{"compound": "threefold vacancy beside two Sn in polar HfO2 at Δμ(O) = −2 eV", "method": "DFT-HSE06", "depth of the first electron [eV]": 3.24, "optical depth of the first electron [eV]": 4.75, "binding energy [eV]": 0.471}